Calculations on PdCuIn4 in I422 with PET-OMat-S (machine-learned potential) yield a C44 of 9.06 GPa, a Poisson's ratio νH in the Hill approximation of 0.407, a longitudinal sound speed in the polycrystalline material of 3.140 km s⁻¹, an aggregate shear-wave velocity VS of 1.244 km s⁻¹ and a Debye characteristic temperature from elastic data of 153.1 K.
Calculations on AuInZr in F-43m with HSE06 yield a computed smallest direct gap of 0.901 eV.
With HISS, we obtain for CuGaV4 in Cmmm a computed band gap of 0.00 eV.
With LDA, we obtain for Cu3PSe4 in P-43m a DOS within ~0.2 eV of EF of 0.293 states/eV per atom, a shear modulus (VRH average) of 24.81 GPa, a polycrystalline Young's modulus (Hill) of 67.54 GPa, a C11 of 101.3 GPa, a C12 of 70.90 GPa and a C44 of 34.47 GPa.
With PET-OMat-S+D3(BJ) (machine-learned potential), we obtain for Br2Cl4Rb2Ti in I4/mmm a C44 of 9.93 GPa, a Poisson's ratio νH in the Hill approximation of 0.289, a longitudinal sound speed in the polycrystalline material of 2.718 km s⁻¹, an aggregate shear-wave velocity VS of 1.481 km s⁻¹ and a Debye characteristic temperature from elastic data of 160.2 K.
With HSE06, we obtain for BiIn2S6Sb in Pmn21 ((100) plane strained biaxially by +0.75%) a cell parameter a of 3.875 Å, a lattice parameter b of 9.450 Å, a unit-cell parameter c of 13.74 Å, a density of 4.970 g/cm³, a mean NN distance of 2.551 Å and a distance from sulfur to the closest atom in its first coordination shell of 2.457 Å.
With WC, we obtain for Ba2ZnAsP in Ima2 a cell volume per atom of 28.8 Å³ per atom.
With r²SCAN, we obtain for Sc2Ga in I4/mmm a ρλ figure of merit for basal-plane transport of 12.62 10⁻¹⁶ Ω m².